Calculated properties

BaO (P42/mnm), La substituting for Ba, 1 in 16 by r2SCAN+D3(BJ) (remark: doubtful: it includes the strain energy of another functional's geometry) → substitution energy -1.1 eV
(100)-oriented HgCs2ClBr3 surface (Immm, orthorhombic), t_film = 5.4 Å by HSE06 → ionization potential 6.1 eV
ScPo (scandium polonide) (P6_3/mmc, hexagonal), (11-20) face, t_film = 6.0 Å by PET-MAD-S 1.6 (machine-learned potential) → surface energy 0.4 J/m²
tetragonal Heusler SnRh2Fe by PBEsol → energy of formation -0.3 eV per atom
Cd7HgS6Te2 (P3m1), neutral S vacancy (site 2 of 6), 48-atom cell, from the pure elements by vdW-DF-cx (remark: doubtful: it includes the strain energy of another functional's geometry) → defect formation energy 2.7 eV
Fe2Ge (I4/mmm), (110) surface, 10.8 Å film by PBEsol → net moment 1.5 μB per atom
(101)-oriented InAgBa4 surface (P4/mmm, tetragonal), t_film = 15.9 Å by HSE06 → work function 2.3 eV
(110)-oriented ZnRh3W2 surface (P4/mmm, tetragonal), t_film = 3.9 Å by HSE06 → density of states within about 0.2 eV of the Fermi level 0.860 states/eV per atom